DFT results

Crystal & Space group & System & Method & Shortest distance between the two Ag atoms [Å] \\
\hline
AgAu7Hf8In8 & Fmm2 & near pair & HSE06 & 4.552 \\
AgC8Ti7 & Fmmm & near pair & r²SCAN & 3.123 \\